Calculated properties

monoclinic C₈H₆Te₂ in No. 14 by DFT (PBEsol) (remark: doubtful) → directionally averaged hole effective mass (harmonic mean) 1.259 mₑ
orthorhombic In₄GaB₂P₇ in No. 44, +3% biaxial strain parallel to (010) by HSE12 → theoretical min. direct gap 1.361 eV, median optical transition energy 5.116 eV
CoRhAl5 in R3m by DFT (r2SCAN) → electronic DOS in a window of about ±0.2 eV centered on the Fermi energy 0.410 states/eV per atom, spin polarization around the Fermi energy -19.37 %, largest local spin magnetic moment μ_spin 1.015 Bohr magnetons
hexagonal WN in No. 186, +1.6% biaxial strain parallel to (0001) by DFT (LDA) → theoretical energy band gap 0.00 eV
monoclinic V₁₀CuAu in No. 12, sheared by +4.5% between the [010] and [100] axes by DFT (PBEsol) → electronic DOS in a window of about ±0.4 eV centered on the Fermi energy 1.075 states/eV per atom, strain energy E_s 6.149 meV/atom, shear stress component 3.302 GPa
tetragonal Pb₂FeMoO₆ in No. 87 by WC → electronic DOS in a window of about ±0.2 eV centered on the Fermi energy 0.207 states/eV per atom, spin polarization around the Fermi energy -99.41 %, largest local spin magnetic moment μ_spin 3.716 Bohr magnetons
trigonal ZrSeTe in No. 156 by HSE06+D3(BJ) (remark: doubtful) → theoretical energy band gap 0.21 eV
EuCuSF in P4/nmm, +2% uniaxial strain along [001], other dimensions held by hybrid DFT (HSE06) → total magnetic moment per atom 1.75 μB per atom